DFT results

With HSE06, we obtain for Y2S3 in P-3m1 a computed energy band gap of 2.66 eV. Measurements on Y2S3 (monoclinic, P21/m) find a band gap of 2.58 eV.

Calculations on Bi2S3 (bismuth sulfide) in P2_1/m, No. 11 with PBEsol0 yield a computed energy band gap of 2.39 eV. Experimentally, Bi2S3 (Pnma) has a band gap of 1.3 eV (298 K).

With LDA, we obtain for CoPtRu2Si5 in P3m1, No. 156 (lattice fixed to that of CoPtNi2Si5) a computed energy band gap of 0.00 eV.

Calculations on Ta2SnS2Se4 in P3m1, No. 156 with vdW-DF2 yield a computed energy band gap of 0.00 eV.

Calculations on Hf3Nb2C3N2 in I4/mmm, No. 139 with HSE06 yield a computed energy band gap of 0.00 eV.

Calculations on Mo6Pt7 in R-3m, No. 166 with GGA-PBEsol yield a computed energy band gap of 0.00 eV.

Calculations on CH6F6N3As in R-3m, No. 166 (P = 1.5 GPa) with r²SCAN+D3(BJ) (remark: doubtful: two programs disagree under rVV10) yield a computed energy band gap of 3.93 eV.

With HSE06, we obtain for U2BiN2 in I4/mmm, No. 139 (+2.4% (001) biaxial strain) a computed energy band gap of 0.00 eV.

With HSE06, we obtain for Ni7PtAl4 in Pm, No. 6 a computed energy band gap of 0.00 eV.

With TASK, we obtain for C2H6Hg2O6Te2 in C2/c (at 6 GPa) a computed energy band gap of 2.69 eV.

With HSE03, we obtain for Ta3MoC4 in R-3m, No. 166 a computed energy band gap of 0.00 eV.

Calculations on CsRbMnF5 in Pmmm with HSE06 yield a computed energy band gap of 3.12 eV.

Calculations on As2SSe2 in C2/m, No. 12 (P = 1 GPa) with HSE06+D3(BJ) yield a computed energy band gap of 1.10 eV. Experiment gives As2SSe2 (amorphous) at ambient pressure an optical gap of 1.94 eV.

Calculations on Na2AlScTe4 in P2/m, No. 10 with HSE06 yield a computed energy band gap of 0.61 eV.

Calculations on C2H6Se6 in P2_1/c, No. 14 (uniaxial strain ε = -1.5% along [010]) with HSE06+D3 yield a computed energy band gap of 1.38 eV.

Calculations on CsScTe2 in Ama2 (on the lattice of CsAlTe2) with WC yield a computed energy band gap of 1.22 eV.